Simulation summary

| Crystal | Space group | Case | Method | Result |
|---|---|---|---|---|
| Cu2TiTa3O11 | Cc | temperature: 300 | Boltzmann equation in r²SCAN+U | mode-averaged phonon linewidth normalized by frequency at 300 K in r2SCAN with a Hubbard U correction 3.2 %; off-diagonal share of the phonon thermal conductivity at 300 K in an r2SCAN+U BTE calculation 33.12 % |
| MoF4 | Fdd2 | temperature: 300 | Boltzmann equation in r²SCAN+U | mode-averaged phonon linewidth normalized by frequency at 300 K in r2SCAN with a Hubbard U correction 4.1 %; off-diagonal share of the phonon thermal conductivity at 300 K in an r2SCAN+U BTE calculation 10.94 % |
| Ca2AgNi2V3O12 | I41/acd | temperature: 300 | Boltzmann equation in r²SCAN+U | mode-averaged phonon linewidth normalized by frequency at 300 K in r2SCAN with a Hubbard U correction 2.4 %; fraction of the lattice thermal conductivity from wave-like tunneling at 300 K in r2SCAN with a Hubbard U correction 32 % |
| paramontroseite vanadium(IV) oxide | - | temperature: 300 | Boltzmann equation in r²SCAN+U | mode-averaged phonon linewidth normalized by frequency at 300 K in r2SCAN with a Hubbard U correction 2.4 %; off-diagonal share of the phonon thermal conductivity at 300 K in an r2SCAN+U BTE calculation 3.50 % |
| NaMoO2 | P63/mmc | temperature: 300 | Boltzmann equation in r²SCAN+U | mode-averaged phonon linewidth normalized by frequency at 300 K in r2SCAN with a Hubbard U correction 1.4 %; off-diagonal share of the phonon thermal conductivity at 300 K in an r2SCAN+U BTE calculation 2.10 % |
| V2W2O11 | P21/c | temperature: 300 | Boltzmann equation in r²SCAN+U | mode-averaged phonon linewidth normalized by frequency at 300 K in r2SCAN with a Hubbard U correction 4.3 %; fraction of the lattice thermal conductivity from wave-like tunneling at 300 K in r2SCAN with a Hubbard U correction 48 % |
| vanadium oxysulfate | C2 | temperature: 300 | Boltzmann equation in r²SCAN+U | mode-averaged phonon linewidth normalized by frequency at 300 K in r2SCAN with a Hubbard U correction 1.2 %; off-diagonal share of the phonon thermal conductivity at 300 K in an r2SCAN+U BTE calculation 5.69 % |
| langbeinite-type Cs2Ni2Mo3O12 | - | temperature: 300 | Boltzmann equation in r²SCAN+U | mode-averaged phonon linewidth normalized by frequency at 300 K in r2SCAN with a Hubbard U correction 5.1 %; fraction of the lattice thermal conductivity from wave-like tunneling at 300 K in r2SCAN with a Hubbard U correction 58 % |
| Cu3WO6 | Pa-3 | temperature: 300 | Boltzmann equation in r²SCAN+U | mode-averaged phonon linewidth normalized by frequency at 300 K in r2SCAN with a Hubbard U correction 5.5 %; fraction of the lattice thermal conductivity from wave-like tunneling at 300 K in r2SCAN with a Hubbard U correction 33 % |
| manganese(IV) fluoride | I41md | temperature: 300 | Boltzmann equation in r²SCAN+U | mode-averaged phonon linewidth normalized by frequency at 300 K in r2SCAN with a Hubbard U correction 1.7 %; off-diagonal share of the phonon thermal conductivity at 300 K in an r2SCAN+U BTE calculation 3.34 % |
| KLiV2Si4O12 | C2/m | temperature: 300 | Boltzmann equation in r²SCAN+U | mode-averaged phonon linewidth normalized by frequency at 300 K in r2SCAN with a Hubbard U correction 1.7 %; off-diagonal share of the phonon thermal conductivity at 300 K in an r2SCAN+U BTE calculation 8.40 % |
| copper(II) molybdate | C2/m | - | Boltzmann equation in r²SCAN+U | mode-averaged phonon linewidth normalized by frequency at 300 K in r2SCAN with a Hubbard U correction 8.0 % |
| BaCr2VO6 | Cmc21 | temperature: 300 | Boltzmann equation in r²SCAN+U | mode-averaged phonon linewidth normalized by frequency at 300 K in r2SCAN with a Hubbard U correction 1.3 %; off-diagonal share of the phonon thermal conductivity at 300 K in an r2SCAN+U BTE calculation 4.35 % |
| copper(II) selenite | Pbca | temperature: 300 | Boltzmann equation in r²SCAN+U | mode-averaged phonon linewidth normalized by frequency at 300 K in r2SCAN with a Hubbard U correction 2.4 %; fraction of the lattice thermal conductivity from wave-like tunneling at 300 K in r2SCAN with a Hubbard U correction 10 % |
| HgNiO2 | R-3m | temperature: 300 | Boltzmann equation in r²SCAN+U | mode-averaged phonon linewidth normalized by frequency at 300 K in r2SCAN with a Hubbard U correction 1.4 %; off-diagonal share of the phonon thermal conductivity at 300 K in an r2SCAN+U BTE calculation 1.00 % |
| CuZnAsO4 | R3 | temperature: 300 | Boltzmann equation in r²SCAN+U | mode-averaged phonon linewidth normalized by frequency at 300 K in r2SCAN with a Hubbard U correction 8.1 % |
| Ac3Co2NbO9 | P21/c | temperature: 300 | Boltzmann equation in r²SCAN+U | mode-averaged phonon linewidth normalized by frequency at 300 K in r2SCAN with a Hubbard U correction 3.3 %; off-diagonal share of the phonon thermal conductivity at 300 K in an r2SCAN+U BTE calculation 27.49 % |
| BaCo2MnO6 | R-3 | temperature: 300 | Boltzmann equation in r²SCAN+U | mode-averaged phonon linewidth normalized by frequency at 300 K in r2SCAN with a Hubbard U correction 0.6 %; off-diagonal share of the phonon thermal conductivity at 300 K in an r2SCAN+U BTE calculation 0.94 % |